Simulation summary

[r2SCAN] TaNb2O8 (P-1): calculated E_g = 2.75 eV